InO (I4/mmm) by PBEsol => elastic stiffness c44 21.87 GPa, Voigt-Reuss-Hill Poisson ratio ν_VRH 0.383
Hg₂CdMgS₄ (I4̄2m, tetragonal) by r2SCAN => elastic stiffness c44 24.23 GPa, Voigt-Reuss-Hill Poisson ratio ν_VRH 0.374, polycrystalline longitudinal sound velocity 3.828 km/s, S-wave velocity of the polycrystalline material 1.719 km/s, θD from elastic constants 197.2 K
Sc3PdCu2Zn3 (P-62m) by SevenNet-0 (machine-learned potential) => elastic stiffness c44 28.72 GPa, Γ-point frequency of the computational cell's topmost phonon branch 185.9 1/cm, Voigt-Reuss-Hill Poisson ratio ν_VRH 0.396, polycrystalline longitudinal sound velocity 4.489 km/s, S-wave velocity of the polycrystalline material 1.863 km/s, θD from elastic constants 244.9 K
Ga₂Fe₃ (R3̄m, rhombohedral) by PET-OMat-S (machine-learned potential) => elastic stiffness c44 41.02 GPa, Voigt-Reuss-Hill Poisson ratio ν_VRH 0.331, polycrystalline longitudinal sound velocity 4.658 km/s, S-wave velocity of the polycrystalline material 2.342 km/s, θD from elastic constants 335.6 K
Li2SeO4 (P4122) by MACE-MPA-0+D3(BJ) (machine-learned potential) => elastic stiffness c44 66.52 GPa, Γ-point frequency of the computational cell's topmost phonon branch 730.1 1/cm, Voigt-Reuss-Hill Poisson ratio ν_VRH 0.281, polycrystalline longitudinal sound velocity 6.238 km/s, S-wave velocity of the polycrystalline material 3.440 km/s, θD from elastic constants 530.9 K
Pt3Ag2 (R-3m) by EAM (force field) => elastic stiffness c44 41.04 GPa, Voigt-Reuss-Hill Poisson ratio ν_VRH 0.371, polycrystalline longitudinal sound velocity 3.874 km/s, S-wave velocity of the polycrystalline material 1.755 km/s, θD from elastic constants 237.2 K
Co2NiCu (R3m) by SevenNet-0 (machine-learned potential) => elastic stiffness c44 33.37 GPa, Voigt-Reuss-Hill Poisson ratio ν_VRH 0.348, polycrystalline longitudinal sound velocity 5.131 km/s, S-wave velocity of the polycrystalline material 2.480 km/s, θD from elastic constants 370.9 K
GaZn₂LiSe₄ (I4̄2m, tetragonal) by MACE-MPA-0 (machine-learned potential) => elastic stiffness c44 32.31 GPa, Voigt-Reuss-Hill Poisson ratio ν_VRH 0.292, polycrystalline longitudinal sound velocity 4.088 km/s, S-wave velocity of the polycrystalline material 2.218 km/s, θD from elastic constants 256.1 K
Ga₂PdRu (Fm3̄m, cubic) by PBEsol => elastic stiffness c44 80.18 GPa, Voigt-Reuss-Hill Poisson ratio ν_VRH 0.363, polycrystalline longitudinal sound velocity 5.115 km/s, S-wave velocity of the polycrystalline material 2.371 km/s, θD from elastic constants 331.9 K
Au₄CoRu₄ (I4/mmm, tetragonal) by MACE-MPA-0 (machine-learned potential) => elastic stiffness c44 100.6 GPa, Γ-point frequency of the computational cell's topmost phonon branch 210.3 1/cm, ΔE_mix vs. I4/mmm Ru₄Au₅ and I4/mmm Ru₄Co₅ 75.21 meV/atom, Voigt-Reuss-Hill Poisson ratio ν_VRH 0.336, polycrystalline longitudinal sound velocity 4.205 km/s, S-wave velocity of the polycrystalline material 2.091 km/s
ZnCdBeTe₃ (P3m1, trigonal) by PET-MAD-S 1.6 (machine-learned potential) => elastic stiffness c44 19.15 GPa, Voigt-Reuss-Hill Poisson ratio ν_VRH 0.293, polycrystalline longitudinal sound velocity 3.668 km/s, S-wave velocity of the polycrystalline material 1.984 km/s, θD from elastic constants 215.5 K
Al₄NiCoRu₂ (I4/mmm, tetragonal) by SevenNet-l3i5 (machine-learned potential) => elastic stiffness c44 55.97 GPa, Voigt-Reuss-Hill Poisson ratio ν_VRH 0.353, polycrystalline longitudinal sound velocity 6.288 km/s, S-wave velocity of the polycrystalline material 2.999 km/s, θD from elastic constants 428.5 K